Calculated properties

LaMgPt$_{2}$Al (space group #119) | r²SCAN | electronic density of states at the Fermi level N(E$_{F}$): 0.53 per eV per atom
CaPdAs (space group #187) | r²SCAN | electronic density of states at the Fermi level N(E$_{F}$): 0.42 per eV per atom